Computed values

Crystal  Symmetry  Functional  Result
BeCd₂Te₃  Cc, No. 9  HISS+SOC  computed smallest direct gap 2.292 eV
AgPbInS3  Cm  DFT (r2SCAN)  computed smallest direct gap 1.946 eV
Sr₂LuWO₆  C2/m, No. 12  optB88-vdW  volume 13.8 Å³ per atom
Cu₂AsTe  P6̄m2, No. 187  hybrid DFT (HSE06)  lowest q = 0 optical phonon frequency ν_opt (minus sign if imaginary) 77.17 1/cm